Calculated properties

| Crystal | Symmetry | Case | Method | Remark | Result |
|---|---|---|---|---|---|
| Cr1 Mo1 O3 | R3c | temperature: 300 | r2SCAN+U | without scattering by spins | maximum directional κL at room temperature from the r2SCAN+U phonon Boltzmann transport equation 35.48 W/(m K); orientation-averaged κph at room temperature with all elements monoisotopic (Boltzmann transport, r2SCAN with a Hubbard U correction) 34.07 W/(m K); BTE-calculated LTC along the a axis at room temperature using r2SCAN+U 31.32 W/(m K); lattice contribution to the thermal conductivity along b at room temperature (Peierls–Boltzmann equation, r2SCAN with a Hubbard U correction) 31.32 W/(m K); lattice thermal conductivity along the c axis at room temperature (BTE, r2SCAN+U) 35.48 W/(m K) |
| delafossite CuScO2 | R-3m | temperature: 600, bands: hse06, doping: 21 | Boltzmann transport at a constant relaxation time (r2SCAN's bands fitted to HSE06's, with spin-orbit coupling) | - | CRTA Seebeck coefficient α at a p-type doping level of 10²¹ cm⁻³ and 600 K 249 μV/K; hole conductivity effective mass at p = 10²¹ cm⁻³ and 600 K 2.36 m_e; complexity factor Nv*K* for p-type doping of 10²¹ carriers/cm³ at 600 K 5.4; (S²σ)_max for hole doping (CRTA, τ = 10 fs, T = 600 K) 74.1 μW/(cm K²); best-axis power factor S²σ at optimal hole doping at 600 K for a relaxation time of 10 fs 104.6 μW/(cm K²); peak σS² along the most favourable axis relative to σS² along the least favourable axis at equal p-type doping (600 K) 7.9 |
| zircon-type ScPO4 | I41/amd | temperature: 300 | r2SCAN+rVV10 | - | phonon thermal conductivity along the c axis at room temperature from r2SCAN Boltzmann transport calculations 23.95 W/(m K) |
| As1 Bi1 Cd1 Cs2 Sr1 | Pmc21 | - | HSE06 with spin-orbit coupling | - | HSE06 band-gap energy (SOC included) 0.42 eV; valence-band-edge spin splitting calculated with HSE06 112 meV; linear spin-splitting coefficient at the valence band maximum (HSE06) 2.69 eV Å; HSE06 Rashba fraction of the VBM spin texture 51 %; uniaxial share of the spin texture around the valence band maximum, calculated with HSE06 100 %; overall single-axis fraction of the VBM spin texture (HSE06) 100 % |